Computed values

At the DFT-LDA level, B2 NiAl (Pm-3m) (remark: without LO-TO splitting) shows a maximum zone-center phonon frequency (no LO-TO splitting) of 309 cm^-1. At the PET-OMat-S (machine-learned potential) level, MnCoSn2 (Fm-3m) (-0.8% biaxial strain in the (111) plane) (remark: not the ground state) shows a strain-induced change in total energy of 0.368 meV/atom and an average in-plane stress (tensile positive) of -0.438 GPa.